First-principles data

Crystal	Symmetry	Case	Theory	Remark	Work function Φ [eV]
ScZrSnC (11-20)	P-6m2	6.7 Å thick film	DFT-r2SCAN	-	3.07
BaMgCuAs2 (100)	I-4m2	8.4 Å thick film	DFT-HSE06	-	3.32
Ba2Au6AgZn (010)	C2/m	10.3 Å thick film	DFT-r2SCAN	-	3.97
VPtSe3Te	-	I substituting for Se (site 3 of 3) in a sheet, 16.7% I	SCAN+rVV10	-	4.87
WAl	-	(001) film, about 11 Å thick, with Si for the outermost Al	DFT-PBEsol	-	3.87
V3Mo2Ru (010)	Cmmm	6.4 Å thick film	DFT-r2SCAN	-	4.72
Sr2MgPt2Sn3 (010)	Cm	11.1 Å thick film	DFT-r2SCAN	-	3.75
BaCuSi	P213	(001) surface, 6.5 Å film	DFT-PBEsol	-	2.95
MgGaAs (001)	C2	15.0 Å thick film	DFT-PBEsol	-	3.39
RhPtPd2Ga2 (110)	Pmc21	10.8 Å thick film	DFT-r2SCAN	-	4.76
NbRu3 (0001)	P63/mmc	4.3 Å thick film	HSEsol	-	4.63
Cd4SnS5 (001)	I4/mmm	13.6 Å thick film	DFT-r2SCAN	doubtful	3.99
Au5Zn2	C2/c	(001) surface, 3.7 Å film	HSE12	-	4.42
FeCr2S4	C2/m	(010) surface, 4.7 Å film	DFT-PBEsol	-	5.18
Sc6N5 (110)	C2/m	4.5 Å thick film	DFT-PBEsol	-	2.88
CaLa2Ni2 (100)	Cmmm	8.3 Å thick film	DFT-HSE06	doubtful: the cells may differ in a second way, such as a distortion that only some of them made, so their differences needn't come from the stated change	2.30
MoZn3 (111)	Pm-3m	11.0 Å thick film	MS1	-	4.47
BaIr8P4 (110)	I4/m	14.6 Å thick film	DFT-r2SCAN	-	5.19
HfTaNb (100)	I4mm	8.4 Å thick film	r²SCAN+SOC	-	3.38
Nb3CN2	P-62m	(10-10) surface, 17.8 Å film	DFT-r2SCAN	-	4.00
V2WMo2 (0001)	R-3m	4.4 Å thick film	r²SCAN+SOC	-	3.60
NaTiS2	-	(11-20) slab, thickness ≈ 10 Å, Ag substituted for the outermost Na	DFT (LDA)	-	4.81
PdNi2Zn3	-	(110) slab, thickness ≈ 8 Å, Pt substituted for the outermost Ni	DFT (LDA)	-	4.85
La3ZnIn2	P4/mmm	(110) surface, 10.6 Å film	BLYP	-	1.81
NiAs-type NiPo (10-10)	-	14.4 Å thick film	DFT-PBEsol	-	4.31
Au8Ag (110)	I4/mmm	18.3 Å thick film	DFT-r2SCAN	-	5.06
MoNi2Zn (110)	P4/mmm	7.4 Å thick film	BEEF-vdW	-	4.62
Ti4AlSiN2 (11-20)	P-6m2	4.4 Å thick film	DFT (LDA)	-	3.55
Ti3Mo5 (010)	C2/m	9.0 Å thick film	DFT-PBEsol	-	4.61
La6AgIn5	-	(010) slab, ~8 Å thick ({110} of the parent cubic lattice), outermost In replaced by Sn	DFT-HSE06	-	3.46
MgSc2Sn2 (100)	P4/mbm	7.4 Å thick film	DFT-r2SCAN	-	3.49
TiCuAl (11-20)	P-6m2	10.5 Å thick film	HSEsol	-	4.49